| Compound | Symmetry | Theory | Magnetic moment [μB/atom] |
|---|---|---|---|
| BaH(BH4) | Pmmn | DFT-r2SCAN | 0.0 |
| UFeSi | Pnma | DFT-PBE | 0.4 |
| Ca3Ag2Al7 | R-3m | DFT-r2SCAN | 0.0 |
| Be6C2N | P-3m1 | DFT-r2SCAN | 0.0 |
| AcTh2PS4 | P21/c | r²SCAN+rVV10 | 0.0 |
| orthorhombic sodium tetrafluoroborate | - | r²SCAN0 | 0.0 |
| Mn2Cd4Sb2Te3 | P3m1 | r²SCAN+rVV10 | 0.0 |
| hafnium oxide (HfO2) | I4/mmm | DFT-r2SCAN | 0.0 |
| K2Pt4Zn3 | Ibam | DFT-r2SCAN | 0.0 |
| CaAgSi2 | Cmcm | DFT-r2SCAN | 0.0 |
| Y2Bi2Te5Se | R-3m | r²SCAN+rVV10 | 0.0 |
| Ba3BeO3Te | P63/mmc | DFT-PBE | 0.0 |